Crystal; Space group; System; Functional; Remark; Smallest-magnitude principal value of the ¹⁷O hyperfine tensor [MHz]; Intermediate-magnitude principal value of the ¹⁷O hyperfine tensor [MHz]; Oxygen-17 hyperfine interaction tensor eigenvalue farthest from zero [MHz]; Core contribution to the ¹⁷O Fermi contact term [MHz]
monoclinic HfO2; P21/c, no. 14; interstitial Mo, charge -3, spin 1/2, about C1 symmetry, nucleus: O with 3 Hf at 2.01 to 2.14 Å, 3.1 Å from the atom with the most spin; HSE06 hybrid DFT; this charge is never the stable one; -13.5; -13.6; -29.9; 4.21
low quartz (SiO2); -; substitutional C on the O site paired with substitutional C on the Si site, charge -1, spin 1/2, about C1 symmetry, nucleus: O with 2 Si at 1.58 to 1.65 Å, 2.66 Å from the atom with the most spin; HSE06 hybrid DFT; this charge is never the stable one; -8.37; -8.42; -16.3; 1.61
α-Al2O3; R-3c, no. 167; substitutional Zr on the Al site, charge 0, spin 1/2, about C1 symmetry, nucleus: O with 3 Al at 1.83 to 1.99 Å and 1 Zr at 2.19 Å, 2.19 Å from the atom with the most spin; HSE06 hybrid DFT; -; -2.90; -3.25; -12.9; 1.43
monoclinic InGaZnO4; P2/m, no. 10; substitutional Sn on the In site paired with a Ga vacancy, Ga and Zn ordered in rows, charge -1, spin 1/2, on the In site with 6 O at a mean 2.19 Å, about C1 symmetry, nucleus: O with 2 Zn at 1.97 to 1.98 Å and 1 Ga at 2.14 Å, with the most spin; HSE06 hybrid DFT; -; 78.1; 78.7; -308; 110